formula	symmetry	system	functional	remark	result
TiSi2C3	Cm, monoclinic	-	HSE06	-	calculated largest spacing between adjacent energy levels near the Fermi level 2.380 eV; calculated HOMO-LUMO gap 2.380 eV
MgCdSeTe	R3m	-	PBEsol	-	elastic stiffness constant C44 11.71 GPa; ν (Hill average) 0.353; speed of sound (longitudinal, polycrystalline) 3.605 km s⁻¹; aggregate shear-wave velocity VS 1.719 km s⁻¹; θD from elastic constants 184.7 K
Nb2AlC MAX phase	P63/mmc, hexagonal	-	r2SCAN+rVV10	-	electronic density of states near the Fermi level (within about 0.4 eV) 0.352 states/eV per atom
Rb2TeBr6	I4/m, tetragonal	(1 0 1) surface, 6.2 Å film	PBEsol	-	E_surf 0.06 J/m²
PdNiTe	Pnma	(010) surface, 5.6 Å film	r²SCAN	-	work function φ 4.66 eV
Rh2ZnSn4	R-3m, rhombohedral	Sn_Zn× defect, 28-atom cell	r2SCAN+SOC	-	electronic density of states near the Fermi level (within about 0.4 eV) 0.396 states/eV per atom
W3MoSe8	P-6m2, hexagonal	Te_Se defect (site 4 of 4), 1 in 24	LDA	doubtful: it includes the strain energy of another functional's geometry	ΔE_sub 0.84 eV
V7Pt	I4/mmm	(100) surface, 4.2 Å film	HSE06	-	calculated energy gap 0.00 eV
PtAu3In2	C2/m, monoclinic	V_Au× defect (12-fold site), 36-atom cell	r²SCAN	-	electronic density of states near the Fermi level (within about 0.4 eV) 0.322 states/eV per atom
ZnMoN2	P63/mmc, hexagonal	(11-20) surface, 5.8 Å film	PBEsol	-	VBM depth below vacuum 4.02 eV
Ta3Mo	-	(001) thin film, about 11 Å thick ({332} on the underlying cubic axes), with Hf for the outermost Ta	HSE06	-	work function φ 3.50 eV
Sr3Pd4Sn7	P-1, triclinic	Au_Pd defect (5-fold site), 1 in 8	PBEsol	-	ΔE_sub 0.39 eV
NaAg2AsO4	I-42m, tetragonal	-	MACE-MPA-0 (machine-learned potential)	-	formation energy per atom -1.11 eV atom⁻¹
ScSiSe3	R-3	sheet, 1 layer	HSE06+D3(BJ)	-	CBM depth below vacuum 4.61 eV
chalcopyrite AgAlTe2	-	W_Ag defect, 1 in 8	TM	doubtful: a missing or small moment may come from starting with too little spin, or none	total spin magnetic moment of the cell 1.001 μB; maximum site-projected spin moment 0.481 μB
LaAlNb2O8	P2, monoclinic	-	r²SCAN	-	V/N 12.1 Å³ per atom